| formula | symmetry | case | theory | remark | result |
|---|---|---|---|---|---|
| tetragonal SeTaTi | No. 129 | - | vdW-DF-cx | - | volume 17.9 Å³ per atom |
| tetragonal NaSc3Te4(100) surface | No. 139 | - | r2SCAN | on (100), next to Na and Sc | energy of NH3's fragments side by side in r2SCAN -0.19 eV |
| Sc4PS2 | Cmcm | - | r2SCAN | - | volume 18.7 Å³ per atom |
| monoclinic AlO9V3 | No. 15 | - | r2SCAN | - | computed band gap 2.73 eV |
| monoclinic Ca2MgO6Te(111) surface | No. 14 | - | r2SCAN+rVV10 | - | surface energy 1.75 J/m² |
| Cd4Se3S | Pmn21 | - | G₀W₀@r2SCAN (with r2SCAN's spin-orbit coupling added) | - | computed least direct gap by G0W0 with spin-orbit coupling 1.85 eV; computed excess of the least direct gap over the band gap by G0W0 with spin-orbit coupling 0.00 eV |
| NaTl-type LiZn(331) surface | No. 227 | - | PBEsol | - | work function 3.39 eV |
| orthorhombic Mg2N3Ta | No. 36 | neutral nitrogen vacancy | r2SCAN | - | change of the net moment by a vacancy 1 μB |
| rhombohedral GeMnO4Zn | No. 148 | - | HSE06 | - | computed band gap 3.23 eV |
| tetragonal B2Cr3 | No. 127 | - | r2SCAN | - | largest atomic moment 1.08 μB; magnetisation 0.00 T; size of the spin polarisation at Fermi level 0.00 %; lead of parallel spins over the best other order -10 meV per magnetic atom |
| hexagonal Hf5Pb3 | No. 193 | - | r2SCAN | - | energy of formation -0.12 eV per atom |
| cubic Mg2ScZn | No. 216 | - | r2SCAN | - | density 3.37 g/cm³; energy above competing phases 61 meV/atom; cohesive energy 2.37 eV/atom; states at Fermi level 0.42 per eV per atom |